Computed values

* bare GaAs(110) facet, reaction InMe3 → InMe2* + Me* (dissociative adsorption), 1.35 nm² cell: r²SCAN+rVV10 product-state bond length of the newly formed In–As bond 2.64 Å, product-state bond length of the newly formed C–Ga bond 1.97 Å